{"compound": "amorphous InGaZnO4 quenched at 3 K/ps", "system": "Zn atom (bonded to 4 O at 1.98 to 2.01 Å), quenched structure 8, no defects", "method": "r²SCAN with semicore states", "remark": "such values missed their lab check; a learned potential made the glass", "quadrupole coupling C_Q of ⁶⁷Zn [MHz]": -13.2}
{"compound": "amorphous InGaZnO_x (In/Ga/Zn molar ratio 5/1/6)", "system": "Zn atom (bonded to 4 O; to 5 O without the defect; 2.58 Å from the defect) at an O vacancy (charge 0; the missing O was bonded to 1 In and 3 Zn; nearest metals In at 1.5 Å, Zn at 1.8 Å, Zn at 1.9 Å, Zn at 2.6 Å and Zn at 3.0 Å)", "method": "HSE06 on r²SCAN geometries", "remark": "such values missed their lab check; a learned potential made the glass", "quadrupole coupling C_Q of ⁶⁷Zn [MHz]": 10.9}